Computed values

Formula	Space group	System	Method	Remark	Principal fluorine-19 hyperfine coupling closest to zero [MHz]	Middle-magnitude ¹⁹F HFC tensor principal component [MHz]	Principal value of A(¹⁹F) with the largest magnitude [MHz]	AFC^core(¹⁹F) [MHz]
HfZrO4	Pc	F on O's site next to interstitial H, polar orthorhombic phase, Hf and Zr in alternate (001) planes, charge +1, spin 1/2, on the O site with 1 Hf and 2 Zr at a mean 2.11 Å, about C1 symmetry, nucleus: F with 2 Zr at 2.20 to 2.30 Å, 1 Hf at 2.25 Å and 1 O at 2.46 Å, part of the defect, 2.2 Å from the atom with the most spin	HSE06	this charge is never the stable one; in a test radical the isotropic part was over 25% off the all-electron value	-10.9	11.5	-11.8	-1.50
4H-SiC	-	C vacancy complexed with F on the C site, 4H polytype, charge 0, spin 1/2, on the quasi-cubic site of C and the quasi-cubic site of C, about C1 symmetry, nucleus: F with 2 Si at 1.80 to 1.86 Å, part of the defect, 2.57 Å from the atom with the most spin	HSE06	in a test radical the isotropic part was over 25% off the all-electron value	1206	1214	1357	-6.47
cubic diamond (C)	-	substitutional F atom, charge -1, spin 1, about C3v symmetry, nucleus: F with 1 C at 1.33 Å, part of the defect, 2.02 Å from the atom with the most spin	HSE06	in a test radical the isotropic part was over 25% off the all-electron value	-31.3	-31.3	-179	-93.1
monoclinic HfO2	P21/c	F on O's site next to N on O's site, charge -1, spin 1/2, on the O site with 4 Hf at a mean 2.20 Å and the O site with 3 Hf at a mean 2.08 Å, about C1 symmetry, nucleus: F with 3 Hf at 2.17 to 2.29 Å, part of the defect, 2.17 Å from the atom with the most spin	HSE06	in a test radical the isotropic part was over 25% off the all-electron value	9.10	10.5	28.5	-2.47
InGaZnO4	P2/m	Si on Ga's site next to interstitial F, Ga and Zn ordered in rows, charge +1, spin 1/2, about C1 symmetry, nucleus: F with 1 Ga at 1.84 Å and 1 Zn at 1.95 Å, part of the defect, 2.29 Å from the atom with the most spin	HSE06	a lower, rearranged state exists; in a test radical the isotropic part was over 25% off the all-electron value	45.1	45.9	253	-45.7
alpha-quartz SiO2	P3_221, trigonal	F on the O site complexed with As on the Si site, charge +1, spin 1/2, about C1 symmetry, nucleus: F with 1 Si at 1.58 Å, part of the defect, 2.97 Å from the atom with the most spin	HSE06	this charge is never the stable one; in a test radical the isotropic part was over 25% off the all-electron value	7.05	7.08	14.3	-0.52
bixbyite In2O3	Ia-3	interstitial F next to interstitial F, charge -1, spin 1/2, about C1 symmetry, nucleus: F with 2 In at 2.12 to 2.16 Å and 1 O at 2.31 Å, part of the defect, 2.31 Å from the atom with the most spin	HSE06	in a test radical the isotropic part was over 25% off the all-electron value	-6.75	-7.56	345	-80.5
wurtzite GaN	P6_3mc, hexagonal	Ga vacancy complexed with F on the N site, charge +1, spin 1, about Cs symmetry, nucleus: F with 3 Ga at 2.08 to 2.11 Å, part of the defect, 3.6 Å from the atom with the most spin	HSE06	the ground state is unsure; in a test radical the isotropic part was over 25% off the all-electron value	-3.34	-5.72	-7.59	-0.53